Computed values

[DFT-r2SCAN] Al₃PdSc₆ in P2₁/m, #11: 3d orbital population per Sc atom (occupied states) = 1.9, centroid of the occupied Sc 3d PDOS (EF = 0) = -1.50 eV, 4d orbital population per Pd atom (occupied states) = 9.2, centroid of the occupied Pd 4d PDOS (EF = 0) = -3.66 eV, 3p orbital population per Al atom (occupied states) = 2.6, centroid of the occupied Al 3p PDOS (EF = 0) = -2.27 eV